Simulation summary

r²SCAN + SOC gives sodium stannate (Na₂SnO₃) (space group No. 15) a valence-band spin splitting of 0.00 meV, a valence-band spin-splitting constant of 0.00 eV Å, a spin splitting Δ_CB of 0.00 meV and a conduction-band spin-splitting constant α of 0.00 eV Å.
r2SCAN predicts that CoCuZr₆ (space group No. 139) has a stiffness coefficient c11 of 161 GPa, a stiffness coefficient c12 of 81.6 GPa, a stiffness coefficient c13 of 82.4 GPa, a stiffness coefficient c33 of 142 GPa, a stiffness coefficient c44 of 63.4 GPa and a stiffness coefficient c66 of 58.6 GPa.